Calculated properties

Compound  Space group  System  Functional  Remark  Result
B2 PdAl  Pm3̄m  substitutional Ga impurity at the Pd site, 6.25% Ga substitution  r2SCAN meta-GGA  -  lattice parameter a 3.057 Å; average distance from the dopant site to its 8 nearest neighbors 2.707 Å; change in average atomic volume 0.524 %
CaIn₃  P6₃/mmc  neutral B interstitial, 24-atom supercell  r2SCAN+SOC  -  electronic DOS in a window of about ±0.4 eV centered on the Fermi energy 0.449 states/eV per atom
EuGa₂Al₂  I4/mmm  -  PBEsol+SOC  -  electronic DOS in a window of about ±0.2 eV centered on the Fermi energy 0.604 states/eV per atom; max. atomic spin moment ms 6.499 μB; maximum magnitude of the site-projected orbital moment 0.270 μB
RhPd₇  Fm3̄m  neutral Pd vacancy (next to 12 Pd), in the rhodium-rich limit, using a cell of 32 atoms  r2SCAN meta-GGA  -  energy of formation 1.18 eV
Ba₂MoO₄  I4/mmm  -  OFR2  doubtful: it includes the strain energy of another functional's geometry  E_form -2.59 eV per atom
MgTi₂Ir₂(101) surface  P4/mbm  thickness t = 10.9 Å  r2SCAN meta-GGA  -  surface energy γ 2.09 J m⁻²
Ti2PtNiAl2  P-6m2  (11-20) surface, 4.3 Å film  r2SCAN meta-GGA  -  average nearest-neighbor distance 2.596 Å; slab thickness d between the centres of the outermost atoms 2.706 Å; shortest interatomic distance 2.550 Å
Rb₃NiO₂  P4₁2₁2  -  DFT (PBEsol)  -  electronic DOS in a window of about ±0.4 eV centered on the Fermi energy 0.469 states/eV per atom; spin polarization near the Fermi level -98.25 %; max. atomic spin moment ms 0.746 μB